Simulation summary

Q: What does r2SCAN give for AgSnY (P63mc, No. 186) (remark: doubtful)?
A: The room-temperature resistivity is 31.9 micro-ohm cm.